First-principles data

When the V_Sc^{0} defect (next to 1 Ga and 5 Te) in Sc5GaTe4 [#87] (30-atom simulation cell) is calculated with r2SCAN+SOC, the density of states within about 0.4 eV of the Fermi energy is 0.398 states/eV per atom.